Computed values

Formula & Functional & Remark & Adatom migration barrier for hopping in the most favorable direction [eV] \\
\hline
lone Pb adatom on the Ru(0001)-(1×1)-H surface with H at the fcc sites & rev-vdW-DF2 & the same calculation in r2SCAN+rVV10 missed its lab check on barriers & 0.043 \\
a single Pt adatom on bare TaC(100) & RPBE & the same calculation in r2SCAN+rVV10 missed its lab check on barriers & 0.319 \\
single Co adatom on Sn-substituted Cu(111) (Sn in 1/4 of the top layer) & RPBE & not checked against measurements; the added element's arrangement is assumed & 0.407 \\
single Cu adatom on the Os(0001) surface & r²SCAN+rVV10 & this method missed its lab check on barriers & 0.166 \\
single H adatom on uncoated MgO(100) & DFT (PBEsol) & the same calculation in r2SCAN+rVV10 missed its lab check on barriers & 0.543 \\
Mo on Rh(111)-supported pseudomorphic bilayer Cu (one adatom) & r²SCAN+rVV10 & not checked against measurements; the adatom is metastable, as it's lower once it enters or rearranges the surface; the program warned about an electronic state; functionals disagree on its spin; the slab's magnetism may be an artefact; the added element's arrangement is assumed & 0.015 \\
a single Ir adatom on Si(111), with one F on each top Si atom & rev-vdW-DF2 & the same calculation in r2SCAN+rVV10 missed its lab check on barriers; it lies within the top layers, so is no ordinary adatom; the saddle lies beneath the surface; an idealized termination & 0.467 \\